Simulation summary

According to r²SCAN, ordered Mg0.5Cd0.5Te0.5S0.5 (Cm, no. 8) (remark: doubtful) has a hole eff. mass (directional harmonic avg.) of 0.635 m0. According to r2SCAN+rVV10, Ni2PtCo3FeMn (P2/m, no. 10) (remark: doubtful: it includes the strain energy of another functional's geometry) has a heat of formation of -0.2 eV/atom. At the r²SCAN level, V3Se4 (C2/m) (remark: not the ground state; doubtful: it relaxed to a cell whose proportions differ from the given one's by over 8%) shows an electronic density of states near the Fermi level (within about 0.2 eV) of 0.428 states/eV per atom, a spin polarization P close to the Fermi level of 99.99 % and a largest local spin magnetic moment μ_spin of 2.311 μ_B. At the HSE06 level, Ag3TaSSe3 (R3m) shows a hole eff. mass (directional harmonic avg.) of 0.670 m0. At the HSE06 level, FeCa2N2 (C2/m, no. 12) (remark: not the ground state) shows a largest local spin magnetic moment μ_spin of 2.484 μ_B. At the r2SCAN+rVV10 level, a (001)-oriented surface of AlScGe (I4/mmm, no. 139) (13.7 Å thick film) (remark: doubtful: it includes the strain energy of another functional's geometry) shows a surface energy per unit area of 1.1 J/m^2. According to PBEsol, Si-site Re (Re(Si)) (site 2 of 2) in palladium silicide (P-62m, no. 189) (16.7% Re substitution) has an electronic density of states near the Fermi level (within about 0.4 eV) of 0.413 states/eV per atom. At the PET-OMAD-S (machine-learned potential) level, a neutral native Ge interstitial (Ge(i)) in Cu2Ge (P4/nmm, no. 129) (Cu-rich environment, 24 atoms per supercell) (remark: doubtful: the cell, or its vacuum, may be too small for this result) shows a defect formation energy of 0.9 eV.